First-principles data

Ba2Al3InO8 [#143] / PBEsol+D3(BJ) / computed band gap: 2.87 eV
Ti2TaNbCu8 [#12], -1% biaxial strain in the (010) plane / hybrid DFT (HSE06) / computed band gap: 0.00 eV
MgIn2SnAs4 [#121], +1.5% biaxial strain in the (001) plane, other dimensions held / GW (G₀W₀@HSE06) / computed band gap: 0.81 eV
TiHfCAs [#187] / PBEsol+DMFT / computed band gap: 0.00 eV
ScZrIn [#107] / PBEsol+SOC / computed band gap: 0.00 eV
Na2Li2PtO4 [#12] / HISS / computed band gap: 4.25 eV
Ni3Cu2Ga [P2/m] / HSEsol / computed band gap: 0.00 eV
SnSi2 [#156] / DFT-PBEsol (remark: doubtful: the gap is so narrow that the bands may be crossed or inverted) / computed band gap: 0.06 eV
PbO2 [Pnnm] / CAM-B3LYP (remark: doubtful) / computed band gap: 2.49 eV [measured: PbO2 (β, P42/mnm): optical gap 1.7 eV]
Sn2Ge3Si3 [#160] / hybrid DFT (HSE06) (remark: doubtful) / computed band gap: 0.20 eV
Co3Ga2Ge2 [Immm] / DFT-PBEsol / computed band gap: 0.00 eV
InGaAlSb2As [#9] / evGW@r2SCAN / computed band gap: 1.29 eV